Simulation summary

Task: estimate the HISS result for H_i at the Si₃N₄/Al₀.₂₅Ga₀.₇₅N interface for both polarities of Al₀.₂₅Ga₀.₇₅N (5.8 Å into the Al0.25Ga0.75N from interface 2, the N face, (000-1), of Al0.25Ga0.75N against Si3N4, bonded to 1 N at charge +1, bonded to 3 Al at charge -1) (remark: one site in one model; one charge is only metastable; the H stays a proton, with its electrons on the stack's own atoms; the same calculation in HSE06 missed its lab check).
Answer: transition level above valence band of Al0.25Ga0.75N (+1/0) 5.21 eV

Task: estimate the HISS result for oxygen vacancy (V_O) in the vicinity of the Al₂O₃/Al₀.₂₅Ga₀.₇₅N(0001) interface (1.1 Å into the amorphous Al2O3 from interface 2, the N face, (000-1), of Al0.25Ga0.75N against Al2O3) (remark: one site in one model; a metastable level in HSE06; the defect moves or rebonds away from this site; the same calculation in HSE06 missed its lab check).
Answer: transition level above valence band of Al0.25Ga0.75N (+1/0) 1.94 eV

Task: estimate the HSE result for a Ga DB backed by three N atoms near the interface of SiO₂ with the polar faces of Al₀.₂₅Ga₀.₇₅N (0.6 Å into the Al0.25Ga0.75N from interface 1, the metal face, (0001), of Al0.25Ga0.75N against SiO2) (remark: one site in one model; one charge is only metastable; this method failed its lab check on Si and SiC).
Answer: transition level above valence band of Al0.25Ga0.75N (0/-1) 3.74 eV, transition level below conduction band of Al0.25Ga0.75N (0/-1) -0.02 eV, transition level above valence band of amorphous SiO2 (0/-1) 4.72 eV and transition level below conduction band of amorphous SiO2 (0/-1) 2.75 eV